crystal; method; remark; electron barrier height [eV]; hole barrier height [eV]
PtSe2 monolayer supported on RhTe2; r²SCAN+rVV10 with HSE06 band edges; this method failed a lab check: a barrier's change between two contacts, against spectra; 0.832; 0.91